Calculated properties

According to DFT-r2SCAN, the (610) surface of Ba4Zn5As4O3 in Pmna (remark: perhaps lowered by a distortion) has a γ_surf of 0.7 J/m^2.